DFT results

Q: What does rev-vdW-DF2 give for ordered Pb2Bi2Se2.5Te2.5 [Pm] (ε_biax = +0.8% in the (001) plane)?
A: The calculated smallest direct gap is 0.478 eV.

Task: estimate the HSE06 hybrid DFT result for A15 V3Ge (+2.25% shear deformation between [001] and [110]).
Answer: density of states within about 0.2 eV of the Fermi level 0.950 states/eV per atom, energy relative to the unstrained cell -0.030 meV/atom and shear stress 0.877 GPa

Q: What does AM05 give for B2 CoGa [Pm-3m] (ε_biax = +1.5% in the (111) plane)?
A: The density of states within about 0.2 eV of the Fermi level is 0.721 states/eV per atom, the mean Fermi velocity is 2.626 10⁵ m/s, the energy relative to the unstrained cell is 6.436 meV/atom and the mean in-plane stress, positive in tension is 5.866 GPa.

Task: estimate the DFT (PBEsol) result for Sc2In3YN6 [P3m1].
Answer: calculated smallest direct gap 1.534 eV

Q: What does N12 give for ordered SnCd0.5Hg0.5Se2 [P2/m] (in the unit cell of Sn2CdHgS4)?
A: The density of states within about 0.2 eV of the Fermi level is 0.195 states/eV per atom.

Q: What does DFT (PBEsol) give for MnPd6In [Cmmm]?
A: The energy of formation is -0.32 eV per atom.

Q: What does rev-vdW-DF2 give for Ti2SnPtS8 [P3m1] (ε_biax = -2.4% in the (0001) plane)?
A: The volume is 19.6 Å³ per atom.

Task: estimate the r2SCAN meta-GGA result for CoN [F-43m] (-2% biaxial strain in the (110) plane).
Answer: density 6.529 g/cm³, mean distance to the nearest neighbour 1.809 Å, shortest distance from N to its first shell of neighbours 1.809 Å, longest distance from N to its first shell of neighbours 1.833 Å and strain normal to the (110) plane 2.822 %

Q: What does r2SCAN+D3(BJ) give for FeTeCl7 [P1] (at 4 GPa) (remark: doubtful)?
A: The mean electron mass is 4.30 electron masses.

Q: What does DFT (PBEsol) give for Rb2SnH5F [I4mm]?
A: The volume is 16.9 Å³ per atom.

Task: estimate the r2SCAN+rVV10 result for C3H20N4S10 [Fmm2] (under 0.5 GPa pressure).
Answer: calculated smallest direct gap 1.763 eV

Task: estimate the r2SCAN meta-GGA result for ordered Ga1.5Al1.5N2Sb [P3m1].
Answer: density of states within about 0.4 eV of the Fermi level 0.185 states/eV per atom

Q: What does PET-OMAD-S (machine-learned potential) give for Sc4CoRu3C8 [I-42m] (under 3 GPa pressure)?
A: The volume is 10.9 Å³ per atom.

Task: estimate the EAM (force field) result for Ti5TaPt6 [Cmmm].
Answer: shear modulus (Hill average) 27.41 GPa, Young's modulus (Hill average) 77.41 GPa, Poisson's ratio (Hill average) 0.412, longitudinal speed of sound in a polycrystal 3.677 km/s, transverse speed of sound in a polycrystal 1.422 km/s and elastic Debye temperature 189.6 K

Task: estimate the DFT (PBEsol) result for Sc3Hf2TaIr6 [Cmmm].
Answer: energy of formation -0.88 eV per atom

Task: estimate the WC result for ScPt2Cd [P4/mmm] (at 10 GPa).
Answer: density of states within about 0.2 eV of the Fermi level 0.269 states/eV per atom and mean Fermi velocity 7.840 10⁵ m/s

Task: estimate the DSH result for CaClI [C2/m].
Answer: calculated band gap 6.82 eV

Q: What does r2SCAN meta-GGA give for Ba6Ni5O15 [R32] (under 9 GPa pressure)?
A: The net moment is 0.08 μB per atom.

Q: What does LDA (VWN) give for Mg3CdS4 [P-43m]?
A: The calculated smallest direct gap is 2.458 eV.

Task: estimate the HISS+SOC result for W5MoN6 [P3m1].
Answer: density of states within about 0.4 eV of the Fermi level 0.503 states/eV per atom

Q: What does PET-OMat-S (machine-learned potential) give for LiHf2Cl6 [P-31m]?
A: The volume is 22.0 Å³ per atom.

Experimentally, unstrained SrSnO3 (Pnma) has a band gap of 4.16 eV.
Q: What does HSE06 hybrid DFT give for tetragonal perovskite strontium stannate (uniaxial [110] strain of -3.6%)?
A: The calculated band gap is 3.79 eV.

Task: estimate the DFT (PBEsol) result for AlNbO4 [P21212] (+1% biaxial strain in the (100) plane, other dimensions held) (remark: without LO-TO splitting).
Answer: top optical phonon 804 cm⁻¹

Task: estimate the PET-OMAD-S (machine-learned potential) result for YScCSe [P6_3mc].
Answer: lowest optical phonon at the zone centre (negative if imaginary) 84.37 cm⁻¹